{"compound": "Ag2Hg", "space_group": "P6/mmm", "method": "DFT-PBE", "E_f [eV/atom]": 0.09}
{"compound": "Sc2Ge2S5", "space_group": "P-3m1", "method": "DFT (LDA)", "reciprocal of the direction-averaged inverse hole effective mass [m0]": 0.465, "Voigt–Reuss–Hill shear modulus [GPa]": 30.68, "E_VRH [GPa]": 77.46, "elastic modulus C11 [GPa]": 128.9, "elastic modulus C12 [GPa]": 34.76}
{"compound": "MAX-phase Mo2GaC", "system": "-2.4% equibiaxial strain in (0001)", "method": "DFT-PBEsol", "remark": "doubtful", "energy difference ΔE with respect to the unstrained lattice [meV per atom]": 10.26}
{"compound": "ordered Ge1.5Si1.5N4", "space_group": "R3, No. 146", "method": "DFT-PBE", "theoretical lowest direct band-gap energy E_dir [eV]": 2.802}